Simulation summary

According to r²SCAN+rVV10, the etch step (*Ge)SiBr3 + HF(g) → *GeH + SiBr3F(g) (HF breaking the last Si-Ge back bond) on Ge(111):H (1 H per top Ge) (1.25 nm² cell) has a Si-F distance at the transition state (a bond that the reaction forms) of 1.86 Å, a Ge-H distance at the transition state (a bond that the reaction forms) of 1.79 Å, a scissile F–H bond length in the transition structure of 1.24 Å, a scissile Si–Ge bond length in the transition structure of 2.74 Å and a transition-state imaginary frequency ν‡ (lower limit) of 946 cm⁻¹.